Computed values

tetragonal MoO₂(100)/PdHg(110) interface, coincidence cell 3 by r²SCAN+rVV10 -> work of separation W_sep 0.607 J/m2, d_min (film–substrate) 2.31 Å, contact potential difference Φ(MoO₂) − Φ(PdHg) 1.13 eV
hexagonal Si₃N₄(10-10)/Sb₂S₃(100) interface by r²SCAN+rVV10 -> work of separation W_sep 0.941 J/m2, d_min (film–substrate) 2.05 Å, potential step due to the interface dipole 0.675 eV